{"formula": "alpha-quartz SiO2", "sg": "P3221", "case": "interstitial B, in its lowest form at each charge", "xc": "r2SCAN", "remark": "not checked against measurements", "relaxation volume (charge -1, Fermi level at the valence band top) [Å³]": 29.3, "relaxation volume (charge -1, Fermi level at the conduction band bottom) [Å³]": 14.4, "slope of the formation energy with tensile biaxial strain in the (001) plane (charge -1, Fermi level at the valence band top) [meV/%]": -149, "slope of the formation energy with tensile strain under uniaxial stress along [100] (charge -1, Fermi level at the valence band top, minimum over orientations) [meV/%]": -105, "slope of the formation energy with tensile strain under uniaxial stress along [100] (charge -1, Fermi level at the valence band top, maximum over orientations) [meV/%]": -35}